Simulation summary

At the GGA-PBEsol level, Fe2BC3 [Fmm2] shows a mean atomic volume of 7.5 Å³/atom.

According to GGA-PBEsol, NbWMo2 [Fm-3m] has a softest optical mode frequency at q = 0 (negative if unstable) of 188.4 1/cm.

According to SCAN, AgMnF3 [Pm-3m] has a D(E) averaged from about 0.2 eV below to about 0.2 eV above EF of 0.180 states/eV per atom, a spin polarisation in the vicinity of the Fermi level of 75.03 % and a largest local spin magnetic moment μ_spin of 4.519 μ_B.

According to HSE, monoclinic Nb8Ni3Pt [C2/m] has a D(E) averaged from about 0.4 eV below to about 0.4 eV above EF of 0.626 states/eV per atom.